formula & space group & system & method & HSE06 formation energy of H_i⁺ at the VBM (H2 gas reference) [eV] \\
\hline
tetragonal Ag1 Cu1 Ge1 Hg1 Te4 & I-4 & H in an interstitial position & the study of a defect in HSE06 (with r²SCAN's lattice and size correction) & 1.24 \\